Simulation summary

The (0001) surface of Ti3N2 (R-3c) (9.5 Å film) was studied in GGA-PBEsol, where its D(E) averaged from about 0.2 eV below to about 0.2 eV above E_F equals 0.913 states/eV per atom.